First-principles data

r2SCAN+rVV10 gives the band of the torsion of OH bonded to Si (one mode per cell) at the reacting site before the step Hf-O-H* + GaMe3 → Hf-O-GaMe2* + CH4 (earlier: HfCl4 binds at O-H and loses Cl as HCl, then H2O replaces the grafted group's Cl with OH, releasing HCl (three times)) on α-cristobalite SiO₂(101) with a single-silanol density of 4.9 nm⁻² (lateral cell size 1.6 nm²) (remark: not checked against measurements) an absolute IR intensity A per cell (E-field perpendicular to the surface) of 24 km/mol.